Computed values

According to r²SCAN+rVV10, Hf(NMe2)4 adsorbed on bare bixbyite In2O3(111) (associative (non-dissociative) adsorption at 0.56 nm⁻²) has a shortest adsorbate–surface N–In distance of 2.30 Å, a shortest adsorbate–surface Hf–O distance of 2.19 Å, a largest change in d(Hf–N) from the free to the adsorbed molecule of 0.182 Å, a largest change in d(C–N) from the free to the adsorbed molecule of 0.026 Å and a largest change in d(C–H) from the free to the adsorbed molecule of -0.013 Å.